Computed values

Sr$_2$Ti$_2$Bi$_2$OF$_2$(100) slab (space group I4/mmm), t$_{film}$ = 6.1 Å | DFT (PBEsol) | surface energy 0.9 J/m²